Computed values

crystal & case & theory & remark & ⁶⁷Zn NMR quadrupolar coupling parameter C_Q [MHz] & η (EFG) \\
\hline
amorphous InGaZnO4 of low density (4.75 g/cm³) & Zn atom (with a share of the trapped electrons; neighbours O at 1.92 and 1.93 Å; nearest metal In at 2.51 Å; 4.99 Å from the defect) at interstitial H (charge -1; as a hydroxyl; nearest metals Ga at 2.4 Å, In at 2.5 Å, Zn at 2.7 Å, In at 2.9 Å and In at 3.0 Å) & HSE06 on r2SCAN geometries & such values missed their lab check; a learned potential made the glass; metals trap two of the electrons, and in HSE06 such forms are almost never as stable as charge +1 & 43.1 & 0.10 \\